Computed values

A (10$\bar{1}$0) slab of MnZn$_{15}$ intermetallic (P$\bar{6}$m2, hexagonal) was studied in r2SCAN (remark: on the second side of (10−10), O next to Zn, H to Mn and Zn), where its r²SCAN barrier height E$_{b}$ for dissociative chemisorption of gaseous H$_{2}$O equals 0.76 eV, its r2SCAN activation energy for dissociation of adsorbed H$_{2}$O equals 0.94 eV and its r2SCAN transition-state energy for H$_{2}$O dissociation equals 0.756 eV.

Within r2SCAN, Ta3W2 (I4/mmm) is found to have a particle elongation (Gibbs–Wulff construction) of 1, an equilibrium crystal shape (ECS) flatness of 1.08, a Wulff-shape surface energy Σγ_hkl A$_{hkl}$/ΣA_hkl of 3.023 J/m2, a formation energy ΔE$_{f}$ for a 5 nm crystallite of 0.322 eV atom⁻¹ and a sphericity of the equilibrium crystal shape of 0.95.